Calculated properties

Task: estimate the RPBE result for diffusive transport of zirconium along the Cu(111)/TiN(111) coincidence interface (TiN terminated by N) (matched at 4:3 surface cells, rotated by 30°, TiN strained by -2.4% and -2.4%) (remark: the same calculation in r2SCAN missed its lab check; an idealized interface).
Answer: energy of Zr in the substitutional position above its ground-state configuration there 0.17 eV and excess energy of the Zr_Cu–V_Cu defect complex over the most favorable Zr state there 0.00 eV

Task: estimate the DFT-PBEsol result for Zr diffusion along the Σ11 (113)[1-10] symmetric tilt grain boundary in fcc Rh (remark: the same calculation in r2SCAN missed its lab check).
Answer: energy of Zr in the substitutional position above its ground-state configuration there 0.00 eV and excess energy of the Zr_Rh–V_Rh defect complex over the most favorable Zr state there 0.91 eV